First-principles data

1. (1 1 0)-oriented Mg<sub>3</sub>Sc<sub>4</sub>Ru surface (P4/mmm), slab thickness = 4.5 Å: HSE mean density of states in a window of roughly ±0.2 eV centred on E<sub>F</sub> 0.595 states/eV per atom
2. YPt2Al (P63/mmc), (10-10) surface, 7.5 Å film: MVS (remark: doubtful) mean density of states in a window of roughly ±0.2 eV centred on E<sub>F</sub> 0.513 states/eV per atom
3. NbW2Mo (Fm-3m), (110) surface, 9.0 Å film: HSEsol+SOC (remark: doubtful) mean density of states in a window of roughly ±0.2 eV centred on E<sub>F</sub> 0.558 states/eV per atom
4. (11-20)-oriented Ba<sub>2</sub>NiGe surface (R3m), slab thickness = 8.5 Å: rev-vdW-DF2 mean density of states in a window of roughly ±0.2 eV centred on E<sub>F</sub> 1.060 states/eV per atom
5. (0 1 0)-oriented Fe<sub>3</sub>Si<sub>4</sub> surface (C2/m), slab thickness = 5.4 Å: r2SCAN+rVV10 mean density of states in a window of roughly ±0.2 eV centred on E<sub>F</sub> 0.506 states/eV per atom, degree of spin polarisation around E<sub>F</sub> -12.78 %, largest on-site spin moment 2.534 μ_B
6. Ir<sub>2</sub>Si (Fm-3m): mBEEF mean density of states in a window of roughly ±0.2 eV centred on E<sub>F</sub> 0.828 states/eV per atom, average v<sub>F</sub> 6.521 10⁵ m/s
7. (0 0 1)-oriented Pd<sub>3</sub>AgZn surface (C2/m), slab thickness = 7.0 Å: r²SCAN mean density of states in a window of roughly ±0.2 eV centred on E<sub>F</sub> 0.410 states/eV per atom
8. (1 0 0)-oriented KCuFCl<sub>2</sub> surface (I4/mcm), slab thickness = 13.9 Å: LDA mean density of states in a window of roughly ±0.2 eV centred on E<sub>F</sub> 0.226 states/eV per atom
9. ScPt<sub>2</sub>In, (110)-oriented film, about 9 Å thick, with aluminum in place of the outermost indium: r²SCAN mean density of states in a window of roughly ±0.2 eV centred on E<sub>F</sub> 0.441 states/eV per atom
10. HfPdAs (P-62m): MS-B86bl mean density of states in a window of roughly ±0.2 eV centred on E<sub>F</sub> 0.564 states/eV per atom
11. Ir2PtNiAl4 (P4mm), (110) surface, 10.4 Å film: r2SCAN+rVV10 mean density of states in a window of roughly ±0.2 eV centred on E<sub>F</sub> 0.454 states/eV per atom
12. (1 0 0)-oriented AuAl surface (Pnma), slab thickness = 12.4 Å: v2-sregTM (remark: doubtful) mean density of states in a window of roughly ±0.2 eV centred on E<sub>F</sub> 0.367 states/eV per atom
13. (1 0 0)-oriented CaPtCuGa<sub>2</sub> surface (I-4m2), slab thickness = 8.2 Å: r2SCAN+SOC mean density of states in a window of roughly ±0.2 eV centred on E<sub>F</sub> 0.388 states/eV per atom
14. BaAg<sub>2</sub>InSe<sub>4</sub> (I-42m): r2SCAN-L mean density of states in a window of roughly ±0.2 eV centred on E<sub>F</sub> 0.342 states/eV per atom
15. (11-20)-oriented HfZrSbAs surface (P-3m1), slab thickness = 9.7 Å: vdW-DF3-opt1 mean density of states in a window of roughly ±0.2 eV centred on E<sub>F</sub> 0.525 states/eV per atom
16. (1 0 0)-oriented Ta<sub>2</sub>Ni<sub>3</sub> surface (P4/nmm), slab thickness = 4.7 Å: r²SCAN mean density of states in a window of roughly ±0.2 eV centred on E<sub>F</sub> 1.129 states/eV per atom
17. CdSn<sub>4</sub>Se<sub>5</sub>, (001)-oriented film, ~15 Å slab cut parallel to {100} of the cubic parent structure, with Te occupying the outermost Se sites: vdW-DF3-opt1 mean density of states in a window of roughly ±0.2 eV centred on E<sub>F</sub> 0.304 states/eV per atom
18. (11-20)-oriented SrCaNiZn surface (R3m), slab thickness = 8.3 Å: HISS (remark: doubtful) mean density of states in a window of roughly ±0.2 eV centred on E<sub>F</sub> 0.417 states/eV per atom
19. (11-20)-oriented BaSrIrGa surface (R3m), slab thickness = 6.5 Å: HSEsol+SOC mean density of states in a window of roughly ±0.2 eV centred on E<sub>F</sub> 0.632 states/eV per atom
20. (1 0 0)-oriented Mg<sub>3</sub>La<sub>2</sub>Pd<sub>2</sub> surface (C2/m), slab thickness = 14.4 Å: r2SCAN+SOC mean density of states in a window of roughly ±0.2 eV centred on E<sub>F</sub> 0.657 states/eV per atom
21. Ti<sub>3</sub>TaRu<sub>4</sub> (P4/mmm): HSE mean density of states in a window of roughly ±0.2 eV centred on E<sub>F</sub> 0.238 states/eV per atom
22. (0 0 1)-oriented V<sub>3</sub>Cr<sub>2</sub> surface (I4/mmm), slab thickness = 21.8 Å: HSE mean density of states in a window of roughly ±0.2 eV centred on E<sub>F</sub> 0.773 states/eV per atom
23. TaSiP, (100)-oriented film, ~8 Å thick, indexed on the ordered crystal's axes, outermost Ta replaced by V: GGA-PBEsol mean density of states in a window of roughly ±0.2 eV centred on E<sub>F</sub> 0.519 states/eV per atom, degree of spin polarisation around E<sub>F</sub> -8.51 %, largest on-site spin moment 0.398 μ_B
24. ScTiCo<sub>2</sub> (Fm-3m): optPBE-vdW mean density of states in a window of roughly ±0.2 eV centred on E<sub>F</sub> 0.710 states/eV per atom, average v<sub>F</sub> 3.303 10⁵ m/s, degree of spin polarisation around E<sub>F</sub> 24.83 %, largest on-site spin moment 0.631 μ_B